TaWSe3Te in P3m1, +1.5% biaxial strain in the (0001) plane; rev-vdW-DF2; DOS within ~0.2 eV of E_F: 0.514 states/eV per atom
BaNi₂P₂ in No. 139, P = 4.5 GPa; HSE06 hybrid DFT; DOS within ~0.2 eV of E_F: 0.482 states/eV per atom